Simulation summary

| formula | symmetry | system | theory | remark | result |
|---|---|---|---|---|---|
| Ba2ZnAsSb | P21/m | - | MACE-MPA-0 (machine-learned potential) | - | formation energy per atom -0.89 eV/atom |
| Cs2NbClI5 | I4mm | neutral Cl vacancy, 36-atom cell, from the pure elements | DFT-PBEsol | - | E_form 2.61 eV |
| HfZrCN | P3m1 | N-site S (S_N) (site 1 of 3), 1 of 9 replaced | DFT-PBEsol | - | average DOS within approximately ±0.4 eV of the Fermi level 0.241 states/eV per atom |
| CsLiCu2Br4 | I222 | neutral Cu vacancy, 32-atom cell, from the pure elements | SevenNet-l3i5+D3(BJ) (machine-learned potential) | - | E_form -0.55 eV |
| SbP | P-1 | 2D form, 1L nanosheet | DFT (LDA) | - | average DOS within approximately ±0.2 eV of the Fermi level 0.127 states/eV per atom |
| Pd4As | P-421c | (101) surface, 7.6 Å film | DFT-PBEsol | - | average DOS within approximately ±0.2 eV of the Fermi level 0.638 states/eV per atom |
| (100) Cs2PdHgCl6 surface | I4/mmm | 11.1 Å thick film | optB88-vdW | - | ionization potential (IP) 6.02 eV |
| Mo2SnSe6 | Cm | neutral antisite Sn on the Mo sublattice (Sn_Mo) (site 2 of 2), calculated in a cell of 27 atoms | DFT (r2SCAN) | doubtful: the cells may differ in a second way, such as a distortion that only some of them made, so their differences needn't come from the stated change | average DOS within approximately ±0.4 eV of the Fermi level 0.241 states/eV per atom |